DFT results

According to DFT-r2SCAN, K₄LiNb₃O₁₀ in P6₃mc, no. 186 has a formation energy of -2.60 eV per atom. According to r2SCAN, for the best-conducting or the mean polarisation, BaGaSi in P6̄m2, no. 187 has a photon energy at which transitions between bands give an ε2 of 1 for the best-conducting or the mean polarisation of 0.69 eV and an energy of the lowest plasmon for the best-conducting or the mean polarisation of 11.34 eV.